compound, system, functional, remark, ΔE‡ relative to the adsorbed state [eV], "relative energy of the transition state, with the separated reactants as zero [eV]"
(110) face of rutile SnO2 without adsorbates, "ligand transfer O* + COF2 → O-COF* + F*, which hands F to a top Sn atom (originally bonded to 5 O), 1.29 nm² supercell", rev-vdW-DF2//r2SCAN+rVV10, not checked against measurements; a barrierless path may exist; a higher saddle may lie on the way; sensitive to the slab's thickness; the saddle covers only a later part of the step, 0.69, -0.62